Sc4Rh2PdAg (R-3m) / r2SCAN / L* (CIELAB colour): 72 / CIELAB a*: 8 / b*: 17 / C*_ab: 19